Computed values

| formula | symmetry | case | theory | result |
|---|---|---|---|---|
| Ti5Si4 (titanium silicide) | P4_12_12, #92 | - | r2SCAN, with the LDA for the positron | positron lifetime in the perfect crystal 141 ps |
| pyrochlore iridate Y2Ir2O7 | - | - | r2SCAN, with the LDA for the positron | positron lifetime in the perfect crystal 146.6 ps |
| Rb2PdSe2 | Immm | - | r2SCAN, with the LDA for the positron | positron lifetime in the perfect crystal 228 ps |
| L10 NiFe | - | - | r2SCAN, with the LDA for the positron | positron lifetime in the perfect crystal 98 ps |
| orthorhombic molybdenum digermanide | - | - | r2SCAN, with the LDA for the positron | positron lifetime in the perfect crystal 134 ps |
| Ti5P3 | Pnma | - | r2SCAN, with the LDA for the positron | positron lifetime in the perfect crystal 130 ps |
| spinel cadmium iron oxide | Fd-3m, #227 | - | r2SCAN, with the LDA for the positron | positron lifetime in the perfect crystal 149.7 ps |
| Ti4BeN2 (titanium beryllium nitride) | Cmcm, #63 | vacancy: N | r2SCAN, with the LDA for the positron | positron lifetime in the perfect crystal 131 ps; share of the positron within 2 Å of the missing N 10 % |
| TiVC (titanium vanadium carbide) | I-42d, #122 | - | r2SCAN, with the LDA for the positron | positron lifetime in the perfect crystal 133 ps |
| Sn4Zr8CN3 | P-3m1, #164 | vacancy: N1 | r2SCAN, with the LDA for the positron | positron lifetime in the perfect crystal 155 ps; share of the positron within 2 Å of the missing N1 22 % |
| intermetallic TbPt2In | P6_3/mmc, #194 | - | r2SCAN, with the LDA for the positron | positron lifetime in the perfect crystal 171 ps |
| intermetallic ZrFeCo | Imma, #74 | - | r2SCAN, with the LDA for the positron | positron lifetime in the perfect crystal 113 ps |